Computed values

We ran a dielectric-dependent hybrid with spin–orbit coupling on K0.5Ag0.5TaO3/K0.5Na0.5TaO3 on K0.5Na0.5TaO3(001) (remark: this method failed a lab check: barrier for electrons) and found that its conduction band offset (K0.5Na0.5TaO3 relative to K0.5Ag0.5TaO3) is 0.048 eV.

When Al0.8125Ga0.1875Sb/GaSb on GaSb(001) is calculated with HSE06 with spin–orbit coupling, the conduction band offset (GaSb relative to Al0.8125Ga0.1875Sb) is -0.421 eV, the valence band offset (Al0.8125Ga0.1875Sb relative to GaSb) is -0.361 eV, the theoretical bandgap of Al0.8125Ga0.1875Sb is 1.371 eV and the theoretical bandgap of GaSb is 0.589 eV.

We ran HSE06 with spin–orbit coupling on a Mg0.75Cd0.25Te/Cd0.8125Mg0.1875Se0.25Te0.75 heterostructure, coherently strained to (001)-oriented CdTe and found that its conduction band offset (Cd0.8125Mg0.1875Se0.25Te0.75 relative to Mg0.75Cd0.25Te) is -0.758 eV, its valence band offset (Mg0.75Cd0.25Te relative to Cd0.8125Mg0.1875Se0.25Te0.75) is -0.306 eV, its theoretical bandgap of Mg0.75Cd0.25Te is 2.429 eV and its theoretical bandgap of Cd0.8125Mg0.1875Se0.25Te0.75 is 1.364 eV.

We ran a dielectric-dependent hybrid with spin–orbit coupling on an Y0.5La0.5ScO3/Ag0.5K0.5TaO3 heterostructure, coherently strained to (001)-oriented SrTiO3 (remark: this method failed a lab check: barrier for electrons) and found that its conduction band offset (Ag0.5K0.5TaO3 relative to Y0.5La0.5ScO3) is -2.540 eV.

When an YAlO3/LaAlO3 heterostructure, coherently strained to (001)-oriented LaAlO3 is calculated with a dielectric-dependent hybrid with spin–orbit coupling (remark: this method failed a lab check: barrier for electrons), the conduction band offset (LaAlO3 relative to YAlO3) is -1.946 eV.

When a SrTiO3/BaTiO3 heterostructure, coherently strained to (001)-oriented BaTiO3 is calculated with a dielectric-dependent hybrid with spin–orbit coupling (remark: this method failed a lab check: barrier for electrons), the conduction band offset (BaTiO3 relative to SrTiO3) is -0.163 eV.

When a BaTi0.75Sn0.25O3/AgNbO3 heterostructure, coherently strained to (001)-oriented GdScO3 is calculated with a dielectric-dependent hybrid with spin–orbit coupling (remark: this method failed a lab check: barrier for electrons), the conduction band offset (AgNbO3 relative to BaTi0.75Sn0.25O3) is -0.565 eV.

When InP/In0.125Al0.75Ga0.125As on InP(001) is calculated with HSE06 with spin–orbit coupling, the conduction band offset (In0.125Al0.75Ga0.125As relative to InP) is 0.460 eV, the valence band offset (InP relative to In0.125Al0.75Ga0.125As) is -0.184 eV, the theoretical bandgap of InP is 1.384 eV and the theoretical bandgap of In0.125Al0.75Ga0.125As is 1.660 eV.